First-principles data

With r2SCAN+rVV10, we obtain for a gain peak (mostly the O-H stretch of OH bonded to Ga and Hf) in the infrared difference spectrum (after less before, reacting groups only, field normal to the surface, 20 cm-1 line width) of the step O-H* + HfCl4 → O-HfCl3* + HCl on amorphous InGaZnO4 with 6.9 OH per nm² (1.2 nm² cell) (remark: not checked against measurements; one small patch, and a learned potential made the glass; the product may have lower forms) a per-cell gain in infrared absorption intensity, given as that of one equally tall line of 3.3 km/mol.
Calculations on gaseous HfMe(NMe2) (name: (dimethylamido)(methyl)hafnium) with G0W0@ωB97X-D3(BJ)//ωB97X-D3(BJ) (remark: not checked against measurements; the spin-orbit correction may lower a closed shell slightly too much) yield a binding energy of occupied level 1 counted down from the HOMO, degenerate levels counted once of 6.2 eV, a binding energy of occupied level 2 counted down from the HOMO, degenerate levels counted once of 8.9 eV, a binding energy of occupied level 3 counted down from the HOMO, degenerate levels counted once of 9.8 eV, a binding energy of occupied level 4 counted down from the HOMO, degenerate levels counted once of 11.6 eV, a binding energy of occupied level 5 counted down from the HOMO, degenerate levels counted once of 13.4 eV and a binding energy of occupied level 6 counted down from the HOMO, degenerate levels counted once of 13.6 eV.
With r2SCAN, we obtain for an O atom (neighbours Ga at 1.91 Å (which has 4 O), Zn at 2.03 Å (4 O), Zn at 2.10 Å (4 O), Zn at 2.11 Å (4 O); 4.36 Å from the defect) at an O vacancy holding one H (charge 0; as H on metal; the missing O was bonded to 1 In and 2 Zn; nearest metals Zn at 1.6 Å, In at 2.1 Å, In at 2.5 Å, Ga at 3.0 Å and Zn at 3.0 Å) in non-crystalline In–Ga–Zn oxide with [In]:[Ga]:[Zn] = 1:1:4 (remark: a learned potential made the glass; this form is never the stable one in HSE06) an atomic s spin population ρ_s in the PAW sphere of 0.005 electrons and a p-electron spin moment of the atom within its PAW sphere of 0.038 electrons.
Calculations on substitutional Al_Ti in the a-ZrO2-based stack between TiN(001) electrodes, O excess 5.2 nm⁻² (in the interfacial atomic layer of the electrode at interface 1, 5 N and 1 O nearest neighbours, areal density 8.6×10¹³ cm⁻²) with r2SCAN (remark: one site in one model; not checked against measurements) yield an E^f with the electron chemical potential at the electrode Fermi level, referred to elemental fcc Al and hcp Ti of 1.56 eV.
With PBEsol on HSE06 geometries, we obtain for interstitial H (charge +1; 1.2 Å into the amorphous SiO2 from the SiO2/Hf0.5Zr0.5O2 interface nearest the channel's lower face; nearest its centre are H at 0.0 Å, O at 1.0 Å and O at 2.1 Å) in a stack of Hf0.5Zr0.5O2/SiO2 on Si(001) (remark: atoms' shifts narrowly missed their lab check; one small model of the interface) an initial-state contribution to the defect-induced O 1s binding-energy shift of an atom 1.0 Å from the defect's center of 2.37 eV, an initial-state contribution to the defect-induced O 1s binding-energy shift of an atom 2.1 Å from the defect's center of 0.58 eV, an initial-state contribution to the defect-induced Si 2p binding-energy shift of an atom 2.3 Å from the defect's center of 0.91 eV, an initial-state contribution to the defect-induced O 1s binding-energy shift of an atom 2.3 Å from the defect's center of 0.58 eV, an initial-state contribution to the defect-induced O 1s binding-energy shift of an atom 2.5 Å from the defect's center of 0.32 eV and an initial-state Si 2p core-level shift (CLS) in binding energy due to the defect for a single atom at 2.5 Å from its centre (lower in value of 2 inequivalent sites there) of 0.29 eV.
With r2SCAN, we obtain for a Zn atom (bonded to 4 O; 3.28 Å from the defect) at an O vacancy with one H 4.0 Å away (charge -1; as H on metal; the missing O was bonded to 2 Ga and 2 Zn; the metals nearest to the vacant site are Ga at 1.3 Å, Zn at 1.8 Å, Zn at 2.0 Å, Zn at 3.1 Å and Ga at 3.6 Å) in non-crystalline In–Ga–Zn oxide with [In]:[Ga]:[Zn] = 1:3:6 (remark: not checked against measurements; a learned potential made the glass; metals trap two of the electrons, and in HSE06 such forms are almost never as stable as charge +1; includes a lasting rearrangement of the glass; without the cell's charged background, about 0.2 eV higher per unit of positive charge; with the core hole its sign may differ) a Zn 1s BE shift (initial state only) vs. mean Zn BE of the defect-free film of -0.61 eV and a ΔE_B(Zn 1s, initial state) with respect to the same site in the defect-free cell of 0.24 eV.
With RPBE//r2SCAN+rVV10, we obtain for the reaction NH3 → NH2* + H* (dissociative adsorption) on clean Ti(0001) (cell cross-section 1.19 nm² parallel to the surface) (remark: r2SCAN+rVV10 missed its lab check on barriers; its electronic state is in doubt; r2SCAN+rVV10's magnetism here may be an artefact) an activation energy from the adsorbed state of 0.60 eV, an E_TS relative to separated reactants of -0.05 eV and a backward reaction barrier of 1.72 eV.
Calculations on Si3H8* → SiH3SiH2SiH2* + H* on the Si-terminated CoSi2(111) surface with 0.7 iPr-DAD/nm² preadsorbed (1.49 nm² cell, iPr-dad: 1,4-diisopropyl-1,4-diazabutadiene) with harmonic transition-state theory on r2SCAN+rVV10//rev-vdW-DF2 (remark: the same calculation in rev-vdW-DF2 missed its lab check on clean surfaces' barriers) yield a log₁₀ of the forward rate constant k_f (s⁻¹) at 200 °C of 9.1, a log₁₀ of the forward rate constant k_f (s⁻¹) at 300 °C of 9.7, a log₁₀ of the forward rate constant k_f (s⁻¹) at 400 °C of 10.1 and a base-10 logarithm of the reaction probability per incident gas molecule at 300 °C, if not blocked by the layer of -1.7.
Calculations on outward hopping of atomic F at the Ru(10-11) facet (1.5 × 10¹⁴ F atoms/cm², migration from the most favorable site 2.15–4.3 Å deep to the most favorable one no deeper than 2.15 Å) with r2SCAN+rVV10 + harmonic transition-state theory on rescaled rev-vdW-DF2 geometries and vibrations (remark: not checked against measurements; metastable, as a structure with a displaced host atom lies lower; the saddle leads to a state with a displaced host atom) yield a log₁₀ k (T = 200 °C, k in s⁻¹) of 5.9, a log₁₀ k (T = 300 °C, k in s⁻¹) of 7.2 and a log₁₀ k (T = 400 °C, k in s⁻¹) of 8.1.
With TASK on r2SCAN geometries, we obtain for GaAlAs2 (P-4m2) with Zn on 12.5% of the Al sites (1.4×10²¹ cm⁻³) (ordered alloy, periodic array of neutral dopants, at the undoped r2SCAN lattice, no spin-orbit coupling) (remark: not checked against measurements) a dopant scattering strength for holes 0.23 eV from the band edge at scattering vector 0.78 Å⁻¹, as rms matrix element times cell volume of 86 eV Å³.
With ωB97M-V/SMD//B3LYP-D4, we obtain for the breaking of the Ti-O bond in a cluster model of TiO2, Ti(OH)3-OTi(OH)3, on reaction with H3PO4 in the aqueous phase (1 additional explicit water molecule(s), 1 M etchant, pathway starting with coordination of the new group to the metal) (remark: this method missed its lab check; includes the metal's uptake of water; the metal may hold too few waters; forms with a further bridge, which can be much lower, were left out) a ΔG_RC relative to isolated reactants (T = 25 °C) of -6.8 kJ/mol, a G(TS1) − G(separated reactants) for Ti–O formation at 25 °C of -3.9 kJ/mol, a ΔG for forming the first intermediate, with the bond unbroken and a new non-water ligand on the metal, from the separate reactants at 25 °C of -44.5 kJ/mol, a Gibbs free energy change from the isolated reactants to the second transition state (hydrogen transfer) at 25 °C of 3.8 kJ/mol, a Gibbs free energy change at 25 °C from the separated reactants to the second intermediate, with the bond intact and a new non-water ligand on the metal center of -19.8 kJ/mol and a ΔG‡ for Ti-O bond formation via TS3 measured from the separated reactants at 25 °C of 0.6 kJ/mol.
Calculations on the band of the Ge-Si stretch of SiH3 bonded to Ge (one mode per cell) at the reacting site after the step SiH4(g) → SiH3* + H* (at two bonded surface atoms (bare Ge and bare Ge)) on Si(110) with adsorbed H covering the rest of the surface (cell covering 1.3 square nanometres) with rev-vdW-DF2 (remark: the product may have lower forms) yield a ⟨d⟩ of the stretching bonds of 2.402 Å.
Calculations on Ni(tmeda)Cl2 adsorbed on Al-terminated NiAl(100) (tmeda: tetramethylethylenediamine) with rev-vdW-DF2 (remark: this method missed its lab check on binding energies; some starts fell apart, so it may be short-lived) yield an adsorption free energy in the harmonic approximation at 200 °C and 10 Pa of -3.84 eV, an adsorption free energy in the harmonic approximation at 300 °C and 10 Pa of -3.56 eV and an adsorption free energy in the harmonic approximation at 400 °C and 10 Pa of -3.28 eV.
Calculations on gaseous Se(NH2)(NHtBu) (name: amido(tert-butylamido)selenium) with G0W0@ωB97X-D3(BJ)//ωB97X-D3(BJ) yield a binding energy of occupied level 1 counted down from the HOMO, degenerate levels counted once of 8.5 eV, a binding energy of occupied level 2 counted down from the HOMO, degenerate levels counted once of 9.1 eV, a binding energy of occupied level 3 counted down from the HOMO, degenerate levels counted once of 10.2 eV, a binding energy of occupied level 4 counted down from the HOMO, degenerate levels counted once of 11.9 eV, a binding energy of occupied level 5 counted down from the HOMO, degenerate levels counted once of 12.2 eV and a binding energy of occupied level 6 counted down from the HOMO, degenerate levels counted once of 12.6 eV.
Calculations on a pair made of the H interstitial and a N-site vacancy in β-Si3N4 (N site with Si coordination number 3 and average bond distance 1.74 Å, supercell moment 1 μB for charge -1, 0 μB for charge -2, metastable atomic arrangement for charge -1) with r2SCAN (remark: one charge is never the lowest (negative U); such energies were too low in their lab check) yield an E_em for electron capture at q = -1 (vertical, if radiative) of 1.19 eV, a vertical electron photoionization energy of the defect in charge state -2 of 3.17 eV, a photon energy of vertical emission on hole capture at charge -2, if radiative of 1.82 eV and an E_abs for hole photoemission to the valence band from q = -1 (vertical) of 3.80 eV.
Calculations on an O atom (bonded to H and O) of intact adsorbed H2O2 on bare (110) face of In0.5Ga0.5As (adsorbate coverage of 0.69 per nm²) with r2SCAN ΔSCF on r2SCAN+rVV10 geometries (remark: its lab check passed, but had no case like this; the alloy is an ordered stand-in; at best metastable, as a reacted form is lower; less sure, as electrons probably drifted into a level that the hole pulls down) yield an O 1s BE (vs. E_vac of the adsorbate-free surface, one-point calibration to experiment) of 537.71 eV.